First-principles data

[PET-MAD-S 1.6 (machine-learned potential)] orthorhombic ZnIr₃ (space group Cmmm): incompressibility = 247 GPa